First-principles data

1. single gas-phase pair of neutral Xe and W atoms, lowest electronic state found, positive if the W end is positive: scalar-relativistic r²SCAN dipole moment at R = 0.9 Å -4.88 D, dipole moment at R = 1 Å -3.78 D, dipole moment at R = 1.1 Å -2.58 D, dipole moment at R = 1.2 Å -1.78 D, dipole moment at R = 1.3 Å -1.31 D, dipole moment at R = 1.4 Å -0.70 D